Li2 S2 Se1 Si1 [Cc] / r²SCAN (remark: doubtful) / hole mass (harmonic mean over directions) 1.482 m_e